Within r2SCAN+rVV10, Rb2CoPt2S4 (rubidium cobalt platinum sulfide) (space group C2/m) is found to have a nearest neighbours (Co–S) of 2.23 Å, a nearest neighbours (Pt–S) of 2.35 Å and a nearest neighbours (Rb–S) of 3.39 Å.

Hf4Zn3Al intermetallic (space group Pmm2) was studied in r2SCAN, where its nearest neighbours (Zn–Al) equals 2.53 Å, its nearest neighbours (Zn–Zn) equals 2.53 Å and its nearest neighbours (Hf–Zn) equals 2.83 Å.

Within r2SCAN, SrPt2InSb (strontium platinum indium antimonide) (space group P21/m) is found to have a nearest neighbours (Pt–Sb) of 2.61 Å, a nearest neighbours (Pt–In) of 2.73 Å and a nearest neighbours (Sr–Pt) of 3.20 Å.

La3Au3Sb4 (lanthanum gold antimonide) (space group I-43d) was studied in r2SCAN+rVV10, where its nearest neighbours (Au–Sb) equals 2.84 Å and its nearest neighbours (La–Au) equals 3.11 Å.